Simulation summary

cubic AlN8Ti7 (Fm-3m) by r2SCAN → aluminum 3p occupation number per atom 0.7, normalized first moment of the occupied Al 3p projected density of states about E_F -6.89 eV, titanium 3d occupation number per atom 2.5, normalized first moment of the occupied Ti 3d projected density of states about E_F -4.04 eV, nitrogen 2p occupation number per atom 4.3, normalized first moment of the occupied N 2p projected density of states about E_F -5.48 eV
trigonal IrO6PdTe (P-31c) by r2SCAN → tellurium 5p occupation number per atom 1.3, normalized first moment of the occupied Te 5p projected density of states about E_F -7.20 eV, oxygen 2p occupation number per atom 4.9, normalized first moment of the occupied O 2p projected density of states about E_F -4.65 eV
SrBiO3 (C2/m) by r2SCAN → bismuth 6s occupation number per atom 1.4, centre of gravity of the occupied Bi 6s states with respect to the top of the valence band -8.96 eV, bismuth 6p occupation number per atom 1.2, centre of gravity of the occupied Bi 6p states with respect to the top of the valence band -4.66 eV, oxygen 2p occupation number per atom 5.1, centre of gravity of the occupied O 2p states with respect to the top of the valence band -2.85 eV
Cu2ZrSeS2 (C2/m) by r2SCAN → copper 3d occupation number per atom 9.7, centre of gravity of the occupied Cu 3d states with respect to the top of the valence band -2.36 eV, zirconium 4d occupation number per atom 2.8, selenium 4p occupation number per atom 4.8, centre of gravity of the occupied Se 4p states with respect to the top of the valence band -3.64 eV, sulfur 3p occupation number per atom 4.7